Simulation summary

Mn2CrOsO6 [R3, #146] was studied in r²SCAN linear response, where its Weiss constant θ from linear-response Jij equals -536 K.